{"compound": "a free-standing (010) film of 6 cation layers cut from antipolar orthorhombic (Pbca) ZrO2", "system": "indexed on a 10.1 × 5.3 × 5.1 Å cell, with 2 H2O taken up on each face per 51 Å² cell", "method": "r2SCAN+rVV10", "remark": "not checked against measurements", "average metal–oxygen bond distance for surface O bonded to 2 cations [Å]": 1.99, "Bader partial charge averaged over surface oxygen atoms bridging 2 cations [e]": -1.27, "average metal–oxygen bond distance for surface O bonded to 3 cations [Å]": 2.12, "Bader partial charge averaged over surface oxygen atoms bridging 3 cations [e]": -1.34, "average metal–OH bond length of surface μ_2-OH [Å]": 2.19, "average Bader charge of surface OH bonded to 2 cations [e]": -0.68}
{"compound": "free-standing (011) slab of polar orthorhombic (Pca21) HfO2 with 8 cation layers", "system": "polar axis c, with 1 × (O²⁻ added on the positive face and O²⁻ taken off on the negative face) per 37 Å² cell", "method": "r2SCAN+rVV10", "remark": "not checked against measurements; it may have no barrier to the lower form; only metastable", "avg. O bond length (O CN = 2, positive polar face) [Å]": 1.98, "average Bader charge on O atoms bonded to 2 cations at the positively polarized surface [e]": -1.26, "avg. O bond length (O CN = 3, positive polar face) [Å]": 2.12, "average Bader charge on O atoms bonded to 3 cations at the positively polarized surface [e]": -1.32}